Simulation summary

[HSEsol] HgZn3S2Se2 (space group P3m1): calculated smallest direct gap = 1.671 eV